Calculated properties

We ran HSE06 hybrid DFT on polar orthorhombic (Pca21) HfO2 with Gd on 3.12% of the cation sites and F on 1.56% of the anion sites (stress-free, one quasi-random Hf31GdO63F cell) (remark: not checked against measurements) and found that its VRH bulk modulus is 217 GPa and its Hill shear modulus, GH is 115 GPa.
When polar orthorhombic (space group No. 29) Hf₀.₅Zr₀.₅O₂ co-substituted with Al (12.5% of cation sites) and Ce (6.25% of cation sites) plus compensating O-site vacancies (3.12% of O sites) (stress-free, one quasi-random Hf13Zr13Al4Ce2O62 cell) is calculated with DFT-LDA (remark: not checked against measurements; uncertain, as one strain is very soft), the VRH bulk modulus is 201 GPa and the Hill shear modulus, GH is 85 GPa.
When polar orthorhombic (Pca21) ZrO2 with Bi on 6.25% of the cation sites and compensating vacancies on 1.56% of the O sites (stress-free, one quasi-random Zr30Bi2O63 cell) is calculated with HSE06 hybrid DFT (remark: not checked against measurements), the VRH bulk modulus is 190 GPa and the Hill shear modulus, GH is 98 GPa.
We ran r2SCAN meta-GGA on polar orthorhombic (Pca21) ZrO2 with Al on 6.25% of the cation sites and Ta on 6.25% of the cation sites (stress-free, one quasi-random Zr28Al2Ta2O64 cell) (remark: not checked against measurements) and found that its VRH bulk modulus is 179 GPa and its Hill shear modulus, GH is 94 GPa.
We ran DFT-LDA on polar orthorhombic (Pca21) ZrO₂ with Ti on 18.8% of the cation sites (stress-free, one quasi-random Zr26Ti6O64 cell) (remark: not checked against measurements; uncertain, as one strain is very soft) and found that its VRH bulk modulus is 190 GPa and its Hill shear modulus, GH is 101 GPa.
We ran r2SCAN+rVV10 on polar orthorhombic (space group No. 29) Hf₀.₅Zr₀.₅O₂ co-substituted with La (3.12% of cation sites) and Al (3.12% of cation sites) plus compensating O-site vacancies (1.56% of O sites) (stress-free, one quasi-random Hf15Zr15LaAlO63 cell) (remark: not checked against measurements) and found that its VRH bulk modulus is 196 GPa and its Hill shear modulus, GH is 106 GPa.
We ran r2SCAN+rVV10 on polar Pca2₁ Hf₀.₅Zr₀.₅O₂ containing Yb on 6.25% of cation sites together with compensating O-site vacancies on 1.56% of O sites (stress-free, one quasi-random Hf15Zr15Yb2O63 cell) (remark: not checked against measurements) and found that its VRH bulk modulus is 216 GPa and its Hill shear modulus, GH is 106 GPa.
We ran r2SCAN+rVV10 on polar orthorhombic (Pca21) ZrO₂ with Ge on 9.38% of the cation sites (stress-free, one quasi-random Zr29Ge3O64 cell) (remark: not checked against measurements; the polar phase is strongly distorted; uncertain, as one strain is very soft) and found that its VRH bulk modulus is 191 GPa and its Hill shear modulus, GH is 77 GPa.
We ran r2SCAN+rVV10 on Hf₀.₅Zr₀.₅O₂ in the tetragonal P42/nmc structure with In replacing 18.8% of the cations, charge-balanced by vacancies on 4.69% of the O sites (stress-free, one quasi-random Hf13Zr13In6O61 cell) (remark: not checked against measurements; the tetragonal cell is distorted, and is tetragonal only on average; nearer to cubic than to tetragonal) and found that its VRH bulk modulus is 219 GPa and its Hill shear modulus, GH is 90 GPa.
We ran r2SCAN+rVV10 on monoclinic (P21/c) Hf₀.₅Zr₀.₅O₂ with V on 12.5% of cation sites and N on 6.25% of anion sites (stress-free, one quasi-random Hf14Zr14V4O60N4 cell) (remark: not checked against measurements) and found that its VRH bulk modulus is 204 GPa and its Hill shear modulus, GH is 87 GPa.
We ran r2SCAN+rVV10 on tetragonal (P42/nmc) HfO2 with N on 1.56% of the anion sites and F on 1.56% of the anion sites (stress-free, Hf32O62NF cell) (remark: not checked against measurements) and found that its VRH bulk modulus is 188 GPa and its Hill shear modulus, GH is 56 GPa.
We ran GGA-PBEsol on polar orthorhombic (Pca21) HfO2 with Mg on 3.12% of the cation sites and compensating vacancies on 1.56% of the O sites (stress-free, one quasi-random Hf31MgO63 cell) (remark: not checked against measurements) and found that its VRH bulk modulus is 213 GPa and its Hill shear modulus, GH is 106 GPa.
When polar orthorhombic (Pca21) Hf0.5Zr0.5O2 with La on 6.25% of the cation sites, Ce on 3.12% of the cation sites and compensating vacancies on 1.56% of the O sites (stress-free, one quasi-random Zr15Hf14La2CeO63 cell) is calculated with HSE06 hybrid DFT (remark: not checked against measurements), the VRH bulk modulus is 197 GPa and the Hill shear modulus, GH is 97 GPa.
We ran r2SCAN+rVV10 on Pca2_1 Hf₀.₅Zr₀.₅O₂:Sn with 6.25% Sn on the cation sublattice and 3.12% uncompensated O vacancies on the O sublattice (stress-free, one quasi-random Hf15Zr15Sn2O62 cell) (remark: not checked against measurements) and found that its VRH bulk modulus is 192 GPa and its Hill shear modulus, GH is 102 GPa.
When Y:HfO₂, tetragonal P42/nmc, 6.25% cation-site substitution with 1.56% compensating and 1.56% additional uncompensated O-site vacancies (stress-free, one quasi-random Hf30Y2O62 cell) is calculated with r2SCAN+rVV10 (remark: not checked against measurements; the tetragonal cell is distorted, and is tetragonal only on average; the atoms moved further after the cell was relaxed, which leaves some stress), the VRH bulk modulus is 216 GPa and the Hill shear modulus, GH is 45 GPa.
When samarium-doped ZrO₂, monoclinic P21/c polymorph, 12.5% cation-site substitution, 3.12% of O sites vacant as compensation (stress-free, one quasi-random Zr28Sm4O62 cell) is calculated with r2SCAN+rVV10 (remark: not checked against measurements), the VRH bulk modulus is 175 GPa and the Hill shear modulus, GH is 82 GPa.
When polar orthorhombic (Pca21) Hf0.25Zr0.75O2 with Ce on 3.12% of the cation sites (stress-free, one quasi-random Zr24Hf7CeO64 cell) is calculated with r2SCAN meta-GGA (remark: not checked against measurements), the VRH bulk modulus is 207 GPa and the Hill shear modulus, GH is 107 GPa.
When polar Pca2₁ Hf₀.₂₅Zr₀.₇₅O₂ containing Ba on 6.25% of cation sites together with compensating O-site vacancies on 3.12% of O sites (stress-free, one quasi-random Zr23Hf7Ba2O62 cell) is calculated with GGA-PBEsol (remark: not checked against measurements), the VRH bulk modulus is 177 GPa and the Hill shear modulus, GH is 90 GPa.
When Al,Ta-codoped polar orthorhombic HfO₂ (Pca2₁) with 3.12% Al and 3.12% Ta on the cation sites (stress-free, one quasi-random Hf30AlTaO64 cell) is calculated with r2SCAN meta-GGA (remark: not checked against measurements), the VRH bulk modulus is 209 GPa and the Hill shear modulus, GH is 113 GPa.
When Gd,Ta-codoped polar orthorhombic ZrO₂ (Pca2₁) with 6.25% Gd and 6.25% Ta on the cation sites (stress-free, one quasi-random Zr28Gd2Ta2O64 cell) is calculated with DFT-LDA (remark: not checked against measurements), the VRH bulk modulus is 220 GPa and the Hill shear modulus, GH is 106 GPa.
When o-Hf₀.₂₅Zr₀.₇₅O₂ (Pca2₁, polar) (stress-free, one quasi-random Zr24Hf8O64 cell) is calculated with r2SCAN+rVV10 (remark: not checked against measurements), the VRH bulk modulus is 217 GPa and the Hill shear modulus, GH is 113 GPa.
When the monoclinic P21/c phase of ZrO₂ with 12.5% of its cations replaced by Ge plane by plane in adjacent cation planes normal to a of the polar phase (stress-free, Zr28Ge4O64 cell) is calculated with r2SCAN+rVV10 (remark: not checked against measurements), the VRH bulk modulus is 217 GPa and the Hill shear modulus, GH is 88 GPa.
We ran r2SCAN+rVV10 on polar orthorhombic (Pca21) Hf0.5Zr0.5O2 with Si on 3.12% of the cation sites and uncompensated vacancies on 3.12% of the O sites (stress-free, one quasi-random Zr16Hf15SiO62 cell) (remark: not checked against measurements) and found that its VRH bulk modulus is 199 GPa and its Hill shear modulus, GH is 106 GPa.
When polar orthorhombic (Pca21) ZrO₂ with La on 6.25% of the cation sites and F on 3.12% of the anion sites (stress-free, one quasi-random Zr30La2O62F2 cell) is calculated with DFT-LDA (remark: not checked against measurements), the VRH bulk modulus is 217 GPa and the Hill shear modulus, GH is 99 GPa.
We ran HSE06 hybrid DFT on polar orthorhombic (Pca21) Hf₀.₅Zr₀.₅O₂ with La on 3.12% of the cation sites and F on 1.56% of the anion sites (stress-free, one quasi-random Zr16Hf15LaO63F cell) (remark: not checked against measurements) and found that its VRH bulk modulus is 207 GPa and its Hill shear modulus, GH is 108 GPa.
When tetragonal (P42/nmc) ZrO2 with La on 12.5% of the cation sites and compensating vacancies on 3.12% of the O sites, with the dopants filling adjacent cation planes in turn, normal to the polar phase's c axis (stress-free, Zr28La4O62 cell) is calculated with r2SCAN+rVV10 (remark: not checked against measurements; the tetragonal cell is distorted, and is tetragonal only on average), the VRH bulk modulus is 187 GPa and the Hill shear modulus, GH is 69 GPa.
We ran DFT-LDA on polar orthorhombic (Pca21) Hf0.5Zr0.5O2 with Lu on 18.8% of the cation sites and compensating vacancies on 4.69% of the O sites (stress-free, one quasi-random Hf13Zr13Lu6O61 cell) (remark: not checked against measurements; the polar phase is strongly distorted) and found that its VRH bulk modulus is 222 GPa and its Hill shear modulus, GH is 89 GPa.
When tetragonal (P42/nmc) ZrO2 with N on 3.12% of the anion sites and F on 3.12% of the anion sites (stress-free, Zr32O60N2F2 cell) is calculated with r2SCAN+rVV10 (remark: not checked against measurements), the VRH bulk modulus is 187 GPa and the Hill shear modulus, GH is 71 GPa.
When Y,Ta-codoped polar orthorhombic HfO₂ (Pca2₁) with 6.25% Y and 6.25% Ta on the cation sites (stress-free, one quasi-random Hf28Y2Ta2O64 cell) is calculated with r2SCAN+rVV10 (remark: not checked against measurements), the VRH bulk modulus is 223 GPa and the Hill shear modulus, GH is 117 GPa.
When polar orthorhombic (Pca21) HfO2 with Ga on 12.5% of the cation sites and Ta on 12.5% of the cation sites (stress-free, one quasi-random Hf24Ga4Ta4O64 cell) is calculated with GGA-PBEsol (remark: not checked against measurements; uncertain, as one strain is very soft), the VRH bulk modulus is 174 GPa and the Hill shear modulus, GH is 93 GPa.
When polar orthorhombic (Pca21) ZrO2 with Gd on 6.25% of the cation sites, Si on 3.12% of the cation sites and compensating vacancies on 1.56% of the O sites (stress-free, one quasi-random Zr29Gd2SiO63 cell) is calculated with r2SCAN+rVV10 (remark: not checked against measurements), the VRH bulk modulus is 202 GPa and the Hill shear modulus, GH is 88 GPa.
When polar orthorhombic (Pca21) Hf₀.₅Zr₀.₅O₂ with C on 6.25% of the cation sites (stress-free, one quasi-random Hf15Zr15C2O64 cell) is calculated with r2SCAN+rVV10 (remark: not checked against measurements), the VRH bulk modulus is 204 GPa and the Hill shear modulus, GH is 99 GPa.